Simulation summary

a free-standing (101) film of 7 cation layers cut from non-polar orthorhombic (Pbcn) HfO2, indexed on a 4.9 × 5.7 × 5.2 Å cell, bare by HSE06 on r2SCAN+rVV10 geometries (remark: not checked against measurements; the k-mesh can miss a band edge) -> χ (from bulk CBM, face with higher E_vac) 1.36 eV, electron affinity measured from the bulk EC to the lower of the two surface vacuum levels 1.03 eV
polar orthorhombic (Pca21) HfO2 with Zr on 50% of the cation sites, with the dopants filling adjacent cation planes in turn, normal to the polar phase's b axis, stress-free, Hf16Zr16O64 cell, single domain, axis 1 the long one and 3 along the polarization as counted from fluorite by HSE06 (remark: not checked against measurements) -> C11 370 GPa, C22 415 GPa, C33 407 GPa, C23 133 GPa, C13 105 GPa, C12 141 GPa
gas-phase diatomic NiBr dissociating to Ni + Br by ωB97M-V//ωB97X-D3(BJ) (remark: not checked against measurements; includes a large, rough spin-orbit shift) -> bond strength (BDE, 0 K) 3.45 eV
amorphous InGaZnO4, O atom (bonded to 2 In and 1 Zn; 3.67 Å from the defect) at an O vacancy holding one H (charge -1; as H on metal; the missing O was bonded to 1 In, 1 Ga and 1 Zn; nearest metals Ga at 1.4 Å, In at 1.7 Å, Zn at 2.2 Å, Zn at 3.3 Å and In at 3.5 Å) by LAK on r2SCAN geometries (remark: such values missed their lab check; a learned potential made the glass; metals trap two of the electrons, and in HSE06 such forms are almost never as stable as charge +1) -> ¹⁷O C_Q 4.25 MHz
hydrogen-covered (100) face of Si0.5Ge0.5 (2×1 phase, one H bound to each dimer atom), band of the bend of GeH bonded to Ge and two Si (2 modes per cell) at the reacting site after the step Si-H* + HfCl4 → Si-HfCl3* + HCl, 1.2 nm² supercell by PBEsol (remark: not checked against measurements; one random arrangement of the alloy; the product may have lower forms; rough, from few k-points) -> IR band intensity per simulation cell (sum over both field directions parallel to the surface) 730 km/mol
α-cristobalite SiO2(101) terminated by 4.9 non-geminal single silanol groups per nm², reaction O-SiH3* + O3 → O-SiH2(OOOH)* (oxidant's insertion; following O-H* + SiH3(NiPr2) → O-SiH3* + HNiPr2; the grafted Si is bonded to one O of the surface), surface cell area 1.63 nm² by RPBE//r2SCAN+rVV10 (remark: not checked against measurements) -> precursor-state adsorption energy before reaction (negative = bound) 0.06 eV, reaction energy relative to the separated reactants -3.02 eV
gaseous AlF(NH2)⁺, singlet, cation of: amidofluoroaluminium by ωB97X-D3(BJ) -> zero-point energy correction 0.755 eV, lowest harmonic vibrational frequency 172 1/cm, max. harmonic vib. freq. 3651 1/cm
AlH3Cl adsorbed on Ru(0001) by rev-vdW-DF2 (remark: this method missed its lab check) -> formation energy w.r.t. Al(s) + HCl(g) + H2(g) -4.38 eV